Calculated properties

ordered Ta0.5Nb1.5Mo [P-3m1, No. 164] by DFT-PBE (remark: doubtful: it includes the strain energy of another functional's geometry) -> ΔH_mix relative to TaNb (Pm-3m) and NbMo (Pm-3m) 6.633 meV atom⁻¹